First-principles data

1. single Pt atom adsorbed on Cu(111) at a biaxial strain of −1.5%: transition-state theory on RPBE with r2SCAN+rVV10's prefactor (remark: not checked against measurements; only a scale, as the barrier is under 3 kT) hopping rate per path in the easiest direction at 25 °C 5e+11 s⁻¹, hopping rate per path in the easiest direction at 100 °C 6.5e+11 s⁻¹, hopping rate per path in the easiest direction at 250 °C 8.8e+11 s⁻¹, hopping rate per path in the easiest direction at 400 °C 1e+12 s⁻¹
2. copper adatom on platinum (100): transition-state theory on PBEsol with r2SCAN+rVV10's prefactor (remark: the same calculation in r2SCAN+rVV10 missed its lab check on barriers) hopping rate per path in the easiest direction at 25 °C 0.015 s⁻¹, hopping rate per path in the easiest direction at 100 °C 12 s⁻¹, hopping rate per path in the easiest direction at 250 °C 24000 s⁻¹, hopping rate per path in the easiest direction at 400 °C 1.6e+06 s⁻¹